Simulation summary

CaAg2Se2 [P-3m1] | PET-OMAD-S (machine-learned potential) | volume 22.2 Å³ per atom
ordered In0.25Ga0.5Al0.25P [P-42m] | MACE-MPA-0 (machine-learned potential) | wavenumber of the lowest-lying optical phonon at the Brillouin zone centre (negative if imaginary) 77.31 1/cm